Simulation summary

HSE06-D3(BJ)//r2SCAN+rVV10 run on fluorine-terminated (0001) surface of α-quartz SiO2 (9.7 F atoms per nm²), etch step (*O)2SiF2 + COF2(g) → (*O)SiF3 + *OCOF (COF2 breaking the Si-O back bond), 1.44 nm² cell (remark: r2SCAN+rVV10 missed its lab check on barriers) finished: forward barrier from the adsorbed state = 2.38 eV, energy of the transition state with respect to the infinitely separated reactants = 2.17 eV, back-reaction barrier = 1.44 eV, E_a,overall (largest value of later-state energy minus earlier-state energy) = 2.38 eV
r²SCAN run on amorphous InGaZnO4, O atom (bonded to 1 In and 2 Ga; 2.91 Å from the defect) at an O vacancy (charge +2; the missing O was bonded to 2 In and 1 Ga; nearest metals In at 2.3 Å, Ga at 2.9 Å, In at 3.0 Å, Ga at 3.7 Å and Ga at 3.8 Å) (remark: such values missed their lab check; a learned potential made the glass) finished: oxygen-17 quadrupolar coupling C_Q = 6.03 MHz, quadrupolar asymmetry = 0.18
r2SCAN + T-matrix and Boltzmann transport run on indium(III) nitride (InN), point defect Sb_In, charge +2, no free-carrier scattering, 1e20 defects/cm³ (remark: this method missed its lab check on dopants that give free carriers; the defect's scattering is probably a little low) finished: defect contribution to the mean phonon scattering rate at 0.5 THz = 0.0070 ns⁻¹, defect contribution to the mean phonon scattering rate at 1 THz = 0.12 ns⁻¹, defect contribution to the mean phonon scattering rate at 1.5 THz = 0.60 ns⁻¹, defect contribution to the mean phonon scattering rate at 2 THz = 2.2 ns⁻¹, defect contribution to the mean phonon scattering rate at 3 THz = 19 ns⁻¹, defect contribution to the mean phonon scattering rate at 4 THz = 24 ns⁻¹
LAK run on Pt(111)/a-Al2O3/Pt(111) sandwich structure, interface 2 (remark: one small model of the interface; run without spin; the same calculation in HSE06 failed its lab check) finished: metal/oxide electron barrier height = 2.13 eV